First-principles data

At the r²SCAN on HSE06 geometries level, Zr-site Cr (CrZr) in monoclinic zirconia (space group No. 14) (charge 0, spin 1, about C1 symmetry, nucleus: Zr with 7 O at 2.04 to 2.28 Å, 3.1 Å from the atom with the most spin) (remark: hardly checked against measurements for such a metal; the isotropic part lacks core polarization; in a test radical the isotropic part was over 25% off the all-electron value) shows an anisotropic component (A∥ − A_iso)/2 of the ⁹¹Zr hyperfine tensor of -0.83 MHz.